{"compound": "CrCu7", "space_group": "Fm-3m", "system": "neutral copper-on-chromium antisite (Cu_Cr), calculated in a cell of 32 atoms", "method": "r2SCAN", "mean outward displacement of first-shell atoms from the defect site [Å]": -0.030, "maximum change in position of a host atom [Å]": 0.030}
{"compound": "MgNi4Al8", "space_group": "C2/m", "system": "neutral nickel-on-aluminum antisite (Ni_Al) (14-fold site), calculated in a cell of 26 atoms", "method": "r2SCAN", "mean outward displacement of first-shell atoms from the defect site [Å]": -0.048, "maximum change in position of a host atom [Å]": 0.294}
{"compound": "PdAu14In", "space_group": "Amm2", "system": "neutral gold monovacancy (V_Au) (site 1 of 7), calculated in a cell of 32 atoms", "method": "r2SCAN", "mean outward displacement of first-shell atoms from the defect site [Å]": -0.054, "maximum change in position of a host atom [Å]": 0.077}
{"compound": "La2Se3", "space_group": "P21/m", "system": "neutral Se vacancy (6-fold site), 30-atom cell", "method": "r2SCAN", "mean outward displacement of first-shell atoms from the defect site [Å]": -0.514, "maximum change in position of a host atom [Å]": 3.025}
{"compound": "LaIrGe2Si", "space_group": "I4mm", "system": "neutral silicon-on-germanium antisite (Si_Ge), calculated in a cell of 25 atoms", "method": "r2SCAN", "mean outward displacement of first-shell atoms from the defect site [Å]": -0.052, "maximum change in position of a host atom [Å]": 0.065}
{"compound": "ScMnCo2C", "space_group": "P2/m", "system": "neutral cobalt monovacancy (V_Co), calculated in a cell of 30 atoms", "method": "PBEsol", "mean outward displacement of first-shell atoms from the defect site [Å]": -0.153, "maximum change in position of a host atom [Å]": 0.203}
{"compound": "Ga6AlAs7", "space_group": "C2", "system": "neutral Al-on-Ga antisite (site 2 of 3), 56-atom cell", "method": "r2SCAN", "mean outward displacement of first-shell atoms from the defect site [Å]": 0.000, "maximum change in position of a host atom [Å]": 0.003}
{"compound": "YbCoIn5", "space_group": "P4/mmm", "system": "neutral ytterbium monovacancy (V_Yb), calculated in a cell of 28 atoms", "method": "r2SCAN", "mean outward displacement of first-shell atoms from the defect site [Å]": -0.084, "maximum change in position of a host atom [Å]": 0.132}
{"compound": "In4Ga3P6As", "space_group": "Cm", "system": "neutral indium monovacancy (V_In) (site 2 of 4), calculated in a cell of 42 atoms", "method": "PBEsol", "mean outward displacement of first-shell atoms from the defect site [Å]": -0.474, "maximum change in position of a host atom [Å]": 0.586}
{"compound": "Mg3Ga2SnO8", "space_group": "Cm", "system": "neutral gallium monovacancy (V_Ga) (site 2 of 2), calculated in a cell of 28 atoms", "method": "HSE06", "mean outward displacement of first-shell atoms from the defect site [Å]": 0.136, "maximum change in position of a host atom [Å]": 0.412}
{"compound": "Y5Ga2Sn", "space_group": "Fmmm", "system": "neutral Y vacancy (3-fold site), 32-atom cell", "method": "r2SCAN", "mean outward displacement of first-shell atoms from the defect site [Å]": 0.043, "maximum change in position of a host atom [Å]": 0.382}
{"compound": "Ba3NbFe2O9", "space_group": "P-3m1", "system": "neutral iron monovacancy (V_Fe), calculated in a cell of 30 atoms", "method": "r2SCAN", "mean outward displacement of first-shell atoms from the defect site [Å]": 0.229, "maximum change in position of a host atom [Å]": 0.317}